{"formula": "amorphous S70As23In7", "xc": "r²SCAN+rVV10", "remark": "a learned potential made the glass; this method failed its lab check; its conductivities tend to be low", "kAF (T = 600 K) [W m-1 K-1]": 0.182}
{"formula": "amorphous Ge44Se35As21", "xc": "r²SCAN+rVV10", "remark": "a learned potential made the glass; this method failed its lab check; its conductivities tend to be low", "kAF (T = 100 K) [W m-1 K-1]": 0.185, "kAF (T = 150 K) [W m-1 K-1]": 0.199, "kAF (T = 200 K) [W m-1 K-1]": 0.206, "kAF (T = 250 K) [W m-1 K-1]": 0.209, "kAF (T = 400 K) [W m-1 K-1]": 0.213, "kAF (T = 500 K) [W m-1 K-1]": 0.213}